Crystal	System	Method	Remark	Difference between the polarities in the two interfaces' mean electron barrier (polarized up minus down) [eV]	Energy difference between the polarities (polarized up minus down) [J/m²]	Voltage on the top electrode that makes both polarities equally stable (to first order) [V]
ferroelectric Pca2_1 ZrO2(001) film sandwiched between Mo(110) electrodes under short-circuit conditions	8 cation planes thick, bcc Mo strained to fit the film, abrupt single-domain model, polarization counted from cubic fluorite, with 1/2 O removed for each outermost cation at its top interface	r2SCAN+rVV10	not checked against measurements	-0.16	0.09	-0.09